Simulation summary

formula & space group & case & theory & remark & result \\
\hline
Ga–N bond cleavage in GaCl2(H2O)-NH2 (a cluster model of GaN) by HBr in aqueous solution & - & reactants plus 3 explicit H2O, preformed etchant complex conc. 1 M, incoming group attaches to the metal first & LC-ωPBE-D3(BJ)/SMD//B3LYP-D4 & this method missed its lab check; the metal has fewer neighbors than in many solids, so may react far more easily than its film; the metal may hold too few waters; ωB97M-V's barriers on metals are below measured ones & log10 of the Eyring rate per bond in s⁻¹ (25 °C, 1 mol/L of preassociated etchant) 3.6 \\
oxygen vacancy (V_O) close to the interface between amorphous HfO2 and amorphous In2O3 & - & distance to interface 1 = 0.6 Å, in a-In2O3, nearest neighbors 1 × Hf, 2 × In & r2SCAN & one site in one model; a lower state of another sort isn't counted; a lower structure may be missing; the same calculation in HSE06 missed its lab check & effective correlation energy U (charge +1) -0.72 eV \\
amorphous indium gallium zinc oxide with an atomic ratio of In:Ga:Zn = 10:1:1 & - & H atom (neighbours Ga at 1.62 Å (which has 4 O), In at 2.17 Å (5 O); nearest O at 2.62 and 2.71 Å) at an O vacancy holding two H (charge 0; as two H on metals; the missing O was bonded to 3 In and 1 Ga; nearest metals Ga at 1.8 Å, In at 2.3 Å, In at 2.4 Å, In at 2.5 Å and In at 3.6 Å) & HSE06 on r²SCAN geometries & such values missed their lab check, which had only other elements; a learned potential made the glass; includes a lasting rearrangement of the glass & quadrupole coupling C_Q of ²H 0.072 MHz; field-gradient asymmetry η 0.10 \\
amorphous Al2O3 on an amorphous In3GaZn2O8 substrate & - & O vacancy with added H (charge +3; 1.2 Å into the amorphous In3GaZn2O8 from the interface; nearest its centre are H at 0.0 Å, O at 1.0 Å and O at 1.9 Å) in a stack & PBEsol on HSE06 geometries & atoms' shifts narrowly missed their lab check; one small model of the interface; includes a wider rearrangement of the stack; atoms move off their sites; the passivant doesn't stay bonded at the defect & initial-state O 1s binding-energy shift caused by the defect (one atom 2.9 Å from the defect's centre) 0.76 eV; initial-state O 1s binding-energy shift caused by the defect (one atom 3.0 Å from the defect's centre) 0.64 eV; initial-state O 1s binding-energy shift caused by the defect (one atom 3.3 Å from the defect's centre) -0.33 eV; initial-state In 3d binding-energy shift caused by the defect (one atom 3.3 Å from the defect's centre, the lower in value of 2 sorts there) 0.52 eV; initial-state In 3d binding-energy shift caused by the defect (one atom 3.3 Å from the defect's centre, the higher in value of 2 sorts there) 0.58 eV; initial-state O 1s binding-energy shift caused by the defect (one atom 3.4 Å from the defect's centre) 0.32 eV \\
rutile germanium oxide & P4_2/mnm & Ar_i center & r²SCAN with HSE06 band edges & the carriers may be the host's own; a lower state may be missing; the guest may have taken a host atom's site; the host's gap may be too narrow; the carriers probably lie mostly on the host's atoms & transition level above valence band (+2/0) 1.98 eV; transition level below conduction band (+2/0) 1.77 eV \\
solid Yb(hmds)2(tmeda) & - & molecular crystal, space group C2/c, 2 formula units per primitive cell & rev-vdW-DF2 & - & mean Yb-N bond length 2.426 Å; shortest intermolecular H-H contact 2.20 Å; shortest intermolecular C-H contact 2.92 Å; shortest intermolecular C-C contact 3.74 Å \\
a-In-Ga-O (cation ratio In:Ga = 3:1) & - & Ga atom (bonded to 4 O; 3.39 Å from the defect) at interstitial H (charge -1; as H on metal; nearest metals Ga at 1.6 Å, In at 2.3 Å, In at 3.0 Å, Ga at 3.4 Å and In at 3.5 Å) & HSE06 on r²SCAN geometries & such values missed their lab check; a learned potential made the glass; usually not the lowest form at this charge; includes a lasting rearrangement of the glass & quadrupole coupling C_Q of ⁷¹Ga -11.9 MHz \\
substitutional Hf impurity at a lattice site 1.4 Å beneath the (100) surface of Mo & - & - & BEEF-vdW on rescaled rev-vdW-DF2 geometries & the same calculation in rev-vdW-DF2 missed its lab check on pure metals; run without spin, though it may be magnetic & substitution energy (Hf taken from solid Hf, Mo returned to solid Mo) -0.16 eV; segregation energy (from the like site 4.6 Å deep, negative if this site is favored) -0.10 eV \\